formula  space group  system  theory  remark  result
Al4N3P  P3m1, no. 156  -  LDA  -  DOS within ~0.2 eV of EF 0.068 states/eV per atom
HfW2AlN4  P3m1, no. 156  -  HSE06  -  DOS within ~0.2 eV of EF 0.448 states/eV per atom
Cu3Au2Sn  C2/m, no. 12  (010)-plane biaxial strain: -1%  LDA  doubtful: it relaxed to a cell whose proportions differ from the given one's by over 8%  DOS within ~0.2 eV of EF 0.277 states/eV per atom; strain energy Es 0.499 meV/atom; avg. in-plane stress (+ = tension) -0.596 GPa
CaIrSn  P4/nmm  at 6 GPa  HSE06  -  DOS within ~0.2 eV of EF 0.360 states/eV per atom
fcc Ca  Fm-3m  -1.5% uniaxial strain along [111]  r2SCAN  -  DOS within ~0.2 eV of EF 1.164 states/eV per atom; Fermi velocity averaged over the Fermi surface 4.438 10⁵ m/s; orientationally averaged unscreened plasma frequency 4.647 eV; bare in-plane plasma frequency ωp,ab 4.593 eV; intraband plasma frequency ωp (E ∥ c) 4.754 eV; orientation-averaged ρλ product 12.67 10⁻¹⁶ Ω m²
Be5Co  F-43m, no. 216  -  PBEsol  -  DOS within ~0.2 eV of EF 0.456 states/eV per atom; orientationally averaged unscreened plasma frequency 4.933 eV; orientation-averaged ρλ product 8.537 10⁻¹⁶ Ω m²
Ru5Ni  P-6m2  +3.6% uniaxial strain along [1-100]  LDA  -  DOS within ~0.2 eV of EF 0.977 states/eV per atom
Mo2CuRuNi2Ga2  C222, no. 21  -  LDA  -  DOS within ~0.2 eV of EF 0.788 states/eV per atom
Ta4Al  I4/m, no. 87  -  PBEsol+SOC  -  DOS within ~0.2 eV of EF 0.996 states/eV per atom
Hf2TiSSe5  Cm, no. 8  under 1.5 GPa pressure  LDA  -  DOS within ~0.2 eV of EF 0.170 states/eV per atom
Ti2Ag2NiCuZn2  P-4m2, no. 115  -  HSE06  -  DOS within ~0.2 eV of EF 0.512 states/eV per atom
PdNiAgSn  I-4m2  -  PBEsol  -  DOS within ~0.2 eV of EF 0.488 states/eV per atom; Fermi velocity averaged over the Fermi surface 7.270 10⁵ m/s; elastic stiffness constant C11 216.0 GPa; elastic stiffness constant C12 95.45 GPa; elastic stiffness constant C13 155.7 GPa; elastic stiffness constant C33 154.8 GPa
Ni2SnIn  P4/mmm  -  HSE06  -  DOS within ~0.2 eV of EF 0.238 states/eV per atom; Fermi velocity averaged over the Fermi surface 10.23 10⁵ m/s; Hill shear modulus 40.83 GPa; Young's modulus (Voigt–Reuss–Hill average) 111.0 GPa; elastic stiffness constant C11 189.4 GPa; elastic stiffness constant C12 92.78 GPa
MgNb2Rh3  P4/mmm, no. 123  -  HISS  -  DOS within ~0.2 eV of EF 0.672 states/eV per atom
Sn3Se4Te2  P3m1, no. 156  -  r2SCAN+D3(BJ)  -  DOS within ~0.2 eV of EF 0.160 states/eV per atom
SnSe  Fmm2, no. 42  under 3 GPa pressure  rVV10  -  DOS within ~0.2 eV of EF 0.175 states/eV per atom; Fermi velocity averaged over the Fermi surface 4.907 10⁵ m/s